crystal; method; remark; result
the gas-phase reaction [MoO2Cl2]2 → 2 MoO2Cl2; ωB97M-V//PBE0-D3(BJ); "not checked against measurements; the dimer is a loose pair"; "dissociation enthalpy at 298 K 23.1 kJ/mol; Gibbs energy of reaction at 298 K and 1 bar -27 kJ/mol; Gibbs energy of reaction at 500 K and 1 bar -65 kJ/mol; Gibbs energy of reaction at 700 K and 1 bar -103 kJ/mol"
gas-phase reaction [Zn(NMe2)2]2 → 2 Zn(NMe2)2; PBE0-D3(BJ); not checked against measurements; "dissociation enthalpy at 298 K 152.0 kJ/mol; reaction entropy at 298 K and 1 bar 190 J/(mol K)"